r²SCAN run on In(SeO3)(OH) (No. 2), (010)-oriented surface finished: surface energy per unit area = 0.27 J/m2